DFT results

According to r2SCAN meta-GGA, substitutional W on the Ni site at the NiSi0.5Ge0.5(10-1)/Si0.5Ge0.5(111) interface (areal density 1.88 × 10¹⁴ cm⁻²) (remark: a nearly equal site gives another shift; an idealized interface; this method failed its lab check) has an E_seg (relative to bulk NiSi0.5Ge0.5) of -0.74 eV and a change in n-type Schottky barrier height (doped − undoped) of 0.05 eV. According to r2SCAN+rVV10, orthorhombic YSi(001) on a cubic CoAl2O4(110) substrate has a minimum interfacial distance of 2.14 Å and a dipole-induced potential shift at the interface of -1.06 eV. At the r2SCAN+rVV10 level, hexagonal C(0001) on a monoclinic SrGa4O7(110) substrate shows a minimum interfacial distance of 2.85 Å and a dipole-induced potential shift at the interface of -0.30 eV. At the r2SCAN+rVV10 level, trigonal BaMg2As2(0001) on a hexagonal ZnO(11-20) substrate shows an ideal work of separation of 1.70 J m-2, a minimum interfacial distance of 1.94 Å and a dipole-induced potential shift at the interface of -1.13 eV. At the r2SCAN+rVV10 level, trigonal Ag2F(10-10) on a cubic ZnGa2O4(100) substrate shows a minimum interfacial distance of 1.95 Å and a dipole-induced potential shift at the interface of -1.68 eV. According to a dielectric-dependent hybrid+SOC, SrSnO3/KNb0.5Sb0.5O3 on SrSnO3(001) (remark: this method failed a lab check: barrier for electrons) has an electron barrier from SrSnO3 into KNb0.5Sb0.5O3 of 0.165 eV. According to HSE06 with r2SCAN's spin-orbit shift, the PtSSe/HfNI vdW heterojunction has a theoretical Eg(HfNI) of 1.367 eV and a theoretical Eg(PtSSe) of 2.111 eV. At the r2SCAN with hybrid band edges level, an amorphous Si0.6Zn0.4O0.97N0.42/GaN stack (remark: a learned potential made the glass; this method failed a lab check: barrier for electrons) shows a conduction-band offset ΔEc (Si0.6Zn0.4O0.97N0.42 relative to GaN) of 2.30 eV. At the r2SCAN meta-GGA level, Zr2Ga/CdS(000-1) shows an interfacial energy γ of -1.06 J m-2. At the r2SCAN+rVV10 with HSE06 band edges level, Sr(111) on a Nb2O5(111) substrate shows a Schottky barrier height for electrons of 0.25 eV. At the r2SCAN+rVV10 level, orthorhombic perovskite NaMgF3(010) on a monoclinic Lu2WO6(100) substrate shows an ideal work of separation of 1.10 J m-2, a minimum interfacial distance of 2.11 Å and a dipole-induced potential shift at the interface of -0.62 eV. At the HSE06+SOC level, the Cd0.6875Zn0.3125S–MgS heterointerface on a (001) GaAs substrate shows an electron barrier from Cd0.6875Zn0.3125S into MgS of 1.207 eV, a hole barrier from Cd0.6875Zn0.3125S into MgS of 0.975 eV, a theoretical Eg(Zn0.3125Cd0.6875S) of 2.353 eV and a theoretical Eg(MgS) of 4.534 eV. Experimentally, Ni on ZrO2 (cubic) has a Schottky barrier for electrons of 2.04 eV (single crystal, (001) face, yttria-stabilised, about 0.5 monolayer Al at interface, from gap 5.80 eV minus hole barrier, XPS). According to r2SCAN+rVV10 with HSE06 band edges, Ni(001) on a polar orthorhombic hafnia-type ZrO2(100) substrate has a Schottky barrier height for electrons of 1.54 eV. According to r2SCAN meta-GGA, MnNi on amorphous Al2O3 (remark: a learned potential made the glass) has a vacuum work function of the electrode cleaved from the insulator of 4.440 eV and a work of adhesion Wad for rigid separation of 1.594 J m-2. According to r2SCAN+rVV10 with HSE06 band edges, Ta(110) on a TeO2(100) substrate (remark: the interface didn't stay intact) has a Schottky barrier height for electrons of 1.78 eV. At the r2SCAN+rVV10 level, fcc Pt(111) on a hexagonal InN(0001)A substrate (remark: this method failed a lab check: work of separation) shows an ideal work of separation of 3.20 J m-2.